Q: What does WC give for the (100) surface of NbW [Cmmm] (9.6 Å film)?
A: The average DOS within approximately ±0.2 eV of the Fermi level is 1.249 states/eV per atom.

Q: What does DFT (PBEsol) give for rhombohedral GaInS2 [R3m, rhombohedral] (remark: doubtful: it includes the strain energy of another functional's geometry)?
A: The formation enthalpy is -0.58 eV/atom.

Task: estimate the DFT (PBEsol) result for WTeCrMoO12 [P4].
Answer: mean atomic volume 12.6 A^3/atom

Q: What does r2SCAN meta-GGA give for the (010) facet of monoclinic Sn2Si3C2Ge3 [Cm, monoclinic] (thickness t = 3.8 Å)?
A: The ionization potential is 4.97 eV.